DFT results

PBEsol run on YRh4Ga6 [P-6m2], Fe substituting for Rh (10-fold site), 1 in 12 finished: electronic density of states near the Fermi level (within about 0.4 eV) = 0.452 states/eV per atom